First-principles data

| formula | system | theory | proportion of Co 3d character in the extra electron's orbital in the optimised anion structure [%] | proportion of C 2p character in the extra electron's orbital in the optimised anion structure [%] | root-mean-square orbital radius r_rms of the excess electron (relaxed anion) [angstrom] |
|---|---|---|---|---|---|
| gaseous CoCp(C2Me2) | name: (2-butyne)(cyclopentadienyl)cobalt | ωB97M-V//ωB97X-D3(BJ) | 92 | 6 | 1.0 |